* MgRh₂Si₂ (magnesium rhodium silicide) in I4/mmm, #139: r2SCAN E_f -0.75 eV atom⁻¹
* BaMg₃Cd₂ intermetallic in P6/mmm, #191: r2SCAN E_f -0.21 eV atom⁻¹